Simulation summary

* Ir2Pt (I4/mmm), Ga substituting for Pt, 1 in 9: r²SCAN substitution energy -1.08 eV
* rhombohedral Mg2Cd2S3Te(11-20) surface (R3m, #160), 10.5 Å film: r²SCAN surface energy 0.41 J/m²